First-principles data

r2SCAN meta-GGA gives V5Se2S6 (C2/m) an elastic constant (C44) of 58.5 GPa, an elastic constant (C55) of 48.5 GPa, an elastic constant (C66) of 38.2 GPa, an elastic constant (C15) of -6.6 GPa, an elastic constant (C25) of 5.9 GPa and an elastic constant (C35) of -5.9 GPa.
r2SCAN+rVV10 gives AuSb2H4F16 (P-1) an elastic constant (C11) of 30.6 GPa, an elastic constant (C12) of 17.5 GPa, an elastic constant (C13) of 18.0 GPa, an elastic constant (C22) of 26.3 GPa, an elastic constant (C23) of 8.6 GPa and an elastic constant (C33) of 50.0 GPa.
r2SCAN meta-GGA predicts that Ca8PdSn2 (C2/m) has an elastic constant (C46) of 2.3 GPa.
r2SCAN meta-GGA gives Y2CrNiSi2C (Cm) an elastic constant (C46) of 3.5 GPa.
r2SCAN meta-GGA gives Mg2(O2)F5 (Cmmm) an elastic constant (C11) of 176 GPa, an elastic constant (C12) of 56.5 GPa, an elastic constant (C13) of 31.6 GPa, an elastic constant (C22) of 148 GPa, an elastic constant (C23) of 36.1 GPa and an elastic constant (C33) of 159 GPa.
r2SCAN+U predicts that Mn(SO4)2 (R3) has an elastic constant (C11) of 104 GPa, an elastic constant (C12) of 13.8 GPa, an elastic constant (C13) of 32.1 GPa, an elastic constant (C33) of 87.4 GPa, an elastic constant (C44) of 38.7 GPa and an elastic constant (C14) of -8.4 GPa.
r2SCAN+rVV10 predicts that C4H6O6Zn (P21/c) has an elastic constant (C11) of 53.7 GPa, an elastic constant (C12) of 13.4 GPa, an elastic constant (C13) of 21.8 GPa, an elastic constant (C22) of 52.1 GPa, an elastic constant (C23) of 34.4 GPa and an elastic constant (C33) of 233 GPa.
r2SCAN meta-GGA predicts that NiRu4Ga5 (P4/mmm) has an elastic constant (C11) of 302 GPa, an elastic constant (C12) of 175 GPa, an elastic constant (C13) of 162 GPa, an elastic constant (C33) of 327 GPa, an elastic constant (C44) of 108 GPa and an elastic constant (C66) of 121 GPa.
r2SCAN meta-GGA predicts that SrVO2(PO4) (P2_1/c) has an elastic constant (C44) of 48.6 GPa, an elastic constant (C55) of 38.8 GPa, an elastic constant (C66) of 36.7 GPa, an elastic constant (C15) of 0.4 GPa, an elastic constant (C25) of -13.4 GPa and an elastic constant (C35) of 1.9 GPa.
r2SCAN meta-GGA gives Gd2Pt3InGa4 (Cmc2_1) an elastic constant (C44) of 35.2 GPa, an elastic constant (C55) of 41.9 GPa and an elastic constant (C66) of 49.1 GPa.
r2SCAN meta-GGA predicts that SrZn2InGa (Imm2) has an elastic constant (C11) of 110 GPa, an elastic constant (C12) of 12.7 GPa, an elastic constant (C13) of 37.2 GPa, an elastic constant (C22) of 106 GPa, an elastic constant (C23) of 42.8 GPa and an elastic constant (C33) of 102 GPa.
r2SCAN+rVV10 gives Y4IrTe2S (P2/m) an elastic constant (C44) of 51.0 GPa, an elastic constant (C55) of 39.9 GPa, an elastic constant (C66) of 39.6 GPa, an elastic constant (C15) of -11.6 GPa, an elastic constant (C25) of 15.6 GPa and an elastic constant (C35) of -2.8 GPa.
r2SCAN meta-GGA gives NaBiF6 (R-3) an elastic constant (C11) of 20.2 GPa, an elastic constant (C12) of -0.1 GPa, an elastic constant (C13) of 11.0 GPa, an elastic constant (C33) of 28.2 GPa, an elastic constant (C44) of 17.8 GPa and an elastic constant (C14) of -8.2 GPa.
r2SCAN+rVV10 predicts that C12H14N2O10U (P-1) has an elastic constant (C44) of 4.5 GPa, an elastic constant (C55) of 10.1 GPa, an elastic constant (C66) of 8.1 GPa, an elastic constant (C14) of -1.4 GPa, an elastic constant (C15) of 1.6 GPa and an elastic constant (C16) of 0.6 GPa.
r2SCAN meta-GGA gives ScAl2B28 (P1) an elastic constant (C44) of 217 GPa, an elastic constant (C55) of 210 GPa, an elastic constant (C66) of 200 GPa, an elastic constant (C14) of 19.7 GPa, an elastic constant (C15) of 15.5 GPa and an elastic constant (C16) of 4.0 GPa.
r2SCAN meta-GGA gives PdGeTe (Pca2_1) an elastic constant (C44) of 33.4 GPa, an elastic constant (C55) of 43.0 GPa and an elastic constant (C66) of 33.3 GPa.